Calculations on the (001) surface of Sr(AsF6)F in P-1 (ending in F over F) with r²SCAN yield an out-of-plane displacement of outer fluorine atoms (positive away from the slab centre) of -0.06 Å.

With r²SCAN, we obtain for the (100) SrPtGe surface in P2₁3 (top layer Ge, then Sr) an out-of-plane displacement of outer germanium atoms (positive away from the slab centre) of 0.04 Å.

Calculations on the (201) orthorhombic CaGe₂O₅ surface (top layer O, then CaGe₂O₂) with r²SCAN yield an out-of-plane displacement of outer oxygen atoms (positive away from the slab centre) of 0.18 Å.

With r²SCAN, we obtain for the (10-11) surface of KPO2NH in R-3 (ending in O over KO) an out-of-plane displacement of outer oxygen atoms (positive away from the slab centre) of -0.09 Å.

With r²SCAN, we obtain for the (110) ZnInGaO₄ surface in Cmcm (top layer ZnGa, then O) an out-of-plane displacement of outer zinc atoms (positive away from the slab centre) of -0.27 Å and an out-of-plane displacement of outer gallium atoms (positive away from the slab centre) of -0.40 Å.

Calculations on the (010) CaSn₂O₃ surface in Pnma (top layer Sn, then O) with r2SCAN+rVV10 yield an out-of-plane displacement of outer tin atoms (positive away from the slab centre) of -0.01 Å.

Calculations on the (100) La₄Mg₇Ge₆ surface in C2/m (top layer a half-occupied layer of Mg, then Mg and Mg) with r²SCAN yield an out-of-plane displacement of outer magnesium atoms (positive away from the slab centre) of -0.21 Å.

With r²SCAN, we obtain for the (10-10) surface of Hf5Al3N in P63/mcm (ending in Al over Hf) an out-of-plane displacement of outer aluminum atoms (positive away from the slab centre) of 0.08 Å.

Calculations on the (100) Mn₃CoAl₄ surface in P4/mmm (top layer a half-occupied layer of Al, then Mn₃Co) with r²SCAN yield an out-of-plane displacement of outer aluminum atoms (positive away from the slab centre) of -0.04 Å.

With r²SCAN, we obtain for the (100) cubic Laves phase HoPt₂ surface (top layer a half-occupied layer of Ho, then 2 Pt) an out-of-plane displacement of outer holmium atoms (positive away from the slab centre) of -0.23 Å.

With r²SCAN, we obtain for the (103) SrCo₂As₂ surface in I4/mmm (top layer Co, then As) an out-of-plane displacement of outer cobalt atoms (positive away from the slab centre) of -0.37 Å.

With r2SCAN+U, we obtain for the (01-12) surface of Ba3CoNb2O9 in P-3m1 (ending in half a plane of O over BaNbO) an out-of-plane displacement of outer oxygen atoms (positive away from the slab centre) of 0.38 Å.

Calculations on the (001) Sb₂O(SO₄)₂ surface in P4₁2₁2 (top layer O, then SbO) with r²SCAN yield an out-of-plane displacement of outer oxygen atoms (positive away from the slab centre) of -0.03 Å.

Calculations on the (001) surface of In2SnTe in I-42d (ending in half a plane of In over SnTe) with r2SCAN+rVV10 yield an out-of-plane displacement of outer indium atoms (positive away from the slab centre) of -1.14 Å.

Calculations on the (010) Hg(OH)F surface in P2₁2₁2₁ (top layer OF, then Hg₂H₂) with r²SCAN yield an out-of-plane displacement of outer oxygen atoms (positive away from the slab centre) of -0.02 Å and an out-of-plane displacement of outer fluorine atoms (positive away from the slab centre) of -0.17 Å.

With r²SCAN, we obtain for the (001) surface of SrSeO3 in P21/m (ending in O over Se) an out-of-plane displacement of outer oxygen atoms (positive away from the slab centre) of -0.22 Å.